We ran r2SCAN with HSE06 band edges on a C atom occupying an O lattice site (C$_\text{O}$) in MgZnO$_{2}$ (magnesium zinc oxide) (Pmc2$_{1}$) (an ordered alloy, on the 2a site with 2 Mg + 2 Zn neighbours at a mean 1.98 Å) (remark: a further charge may be stable) and found that its highest stable charge state is 6 e and its lower end of the stable charge-state range is -1 e.

When an ordered monolayer of the alcohol C18H38O (R-OH → RO* + H*, R = octadecyl, H* on a surface anion) on bare m-ZrO$_{2}$(001) surface (2.48 molecules per nm², 2 per cell) is calculated with r2SCAN+rVV10 on rev-vdW-DF2 geometries (remark: this kind of calculation missed its lab check; such changes were mostly too negative; the surface may rebuild to a lower form), the ΔΦ (vacuum level shift, no band bending) is -1.11 eV.